- tetragonal PrCo₂As₂(0 0 1) surface (I4/mmm): RPBE adsorption energy of atomic carbon at the GGA-RPBE level 3.21 eV, adsorption energy of CH<sub>3</sub> calculated with the RPBE functional 0.54 eV, difference in adsorption energy (C minus CH<sub>3</sub>) calculated with the RPBE functional 2.67 eV
- AcCuSn(10-12) surface (P6<sub>3</sub>/mmc): RPBE adsorption energy of atomic carbon at the GGA-RPBE level 2.57 eV